First-principles data

DFT (r2SCAN) gives a Cu₃Au electrode on amorphous HfSiO₄ (remark: a learned potential made the glass; this method failed a lab check: effective work function on HfO₂) an effective work function of 4.458 eV.
DFT (r2SCAN) predicts that a crystalline WZr electrode on amorphous HfSiO₄ (remark: a learned potential made the glass; this method failed its lab check) has an effective work function of 4.098 eV.
DFT (r2SCAN) predicts that a crystalline HfZr electrode on amorphous HfSiO₄, interfacial oxygen 4.5 nm⁻² (remark: a learned potential made the glass; this method failed its lab check) has an effective work function of 3.736 eV.
DFT (r2SCAN) predicts that Sc on amorphous ZrO2 (remark: a learned potential made the glass; this method failed a lab check: effective work function on HfO₂) has an effective work function of 3.639 eV.
DFT (r2SCAN) gives ScW on amorphous Al2O3 (remark: a learned potential made the glass; this method failed a lab check: effective work function on HfO₂) an effective work function of 3.412 eV.
DFT (r2SCAN) predicts that a Pt₃Ru electrode on amorphous Al₂O₃ (remark: a learned potential made the glass; this method failed a lab check: effective work function on HfO₂) has an effective work function of 5.291 eV.
DFT (r2SCAN) predicts that a Ta₃Mn electrode on amorphous Al₂O₃ (remark: a learned potential made the glass; this method failed a lab check: effective work function on HfO₂) has an effective work function of 3.987 eV.
DFT (r2SCAN) gives an Al₃Os electrode on amorphous ZrO₂ (remark: a learned potential made the glass; this method failed a lab check: effective work function on HfO₂) an effective work function of 3.702 eV.
DFT (r2SCAN) gives a crystalline Hf₃ZrN₄ electrode on amorphous HfSiO₄, interfacial oxygen 2 nm⁻² (remark: a learned potential made the glass; this method failed its lab check) an effective work function of 4.075 eV.
DFT (r2SCAN) gives a largely disordered Hf₃Ni electrode on amorphous Al₂O₃, interfacial oxygen 7 nm⁻² (remark: a learned potential made the glass; this method failed its lab check) an effective work function of 3.565 eV.
DFT (r2SCAN) predicts that crystalline NbZr on amorphous Al2O3 with 7 O/nm² between them (remark: a learned potential made the glass; this method failed its lab check) has an effective work function of 3.489 eV.
DFT (r2SCAN) gives an Y electrode on amorphous Al₂O₃ (remark: a learned potential made the glass; this method failed a lab check: effective work function on HfO₂) an effective work function of 3.474 eV.
DFT (r2SCAN) gives an Ir₃Lu electrode on amorphous HfO₂ (remark: a learned potential made the glass; this method failed a lab check: effective work function on HfO₂) an effective work function of 4.207 eV.
DFT (r2SCAN) predicts that a Zn₃Sn electrode on amorphous Al₂O₃ (remark: a learned potential made the glass; this method failed a lab check: effective work function on HfO₂) has an effective work function of 4.073 eV.
DFT (r2SCAN) gives a crystalline W₃Hf electrode on amorphous ZrO₂, interfacial oxygen 4.5 nm⁻² (remark: a learned potential made the glass; this method failed its lab check) an effective work function of 3.728 eV.
DFT (r2SCAN) predicts that a crystalline MoZr electrode on amorphous HfO₂, interfacial oxygen 7 nm⁻² (remark: a learned potential made the glass; this method failed its lab check) has an effective work function of 3.366 eV.
DFT (r2SCAN) predicts that a largely disordered NiY electrode on amorphous ZrO₂, interfacial oxygen 7 nm⁻² (remark: a learned potential made the glass; this method failed its lab check) has an effective work function of 3.712 eV.
DFT (r2SCAN) gives a crystalline TaC electrode on amorphous ZrO₂, interfacial oxygen 4.5 nm⁻² (remark: a learned potential made the glass; this method failed its lab check) an effective work function of 5.101 eV.
DFT (r2SCAN) gives a crystalline Ti₃TaC₄ electrode on amorphous ZrO₂, interfacial oxygen 4.5 nm⁻² (remark: a learned potential made the glass; this method failed its lab check) an effective work function of 3.659 eV.
DFT (r2SCAN) gives a VSi₃ electrode on amorphous HfO₂ (remark: a learned potential made the glass; this method failed a lab check: effective work function on HfO₂) an effective work function of 4.010 eV.
DFT (r2SCAN) predicts that CaSi on amorphous ZrO2 (remark: a learned potential made the glass; this method failed a lab check: effective work function on HfO₂) has an effective work function of 3.567 eV.
DFT (r2SCAN) predicts that crystalline TaAlC2 on amorphous ZrO2 with 2 O/nm² between them (remark: a learned potential made the glass; this method failed its lab check) has an effective work function of 3.558 eV.
DFT (r2SCAN) gives crystalline NbZrC2 on amorphous HfO2 with 2 O/nm² between them (remark: a learned potential made the glass; this method failed its lab check) an effective work function of 5.292 eV.
DFT (r2SCAN) gives crystalline TaWC2 on amorphous Al2O3 with 2 O/nm² between them (remark: a learned potential made the glass; this method failed its lab check) an effective work function of 5.071 eV.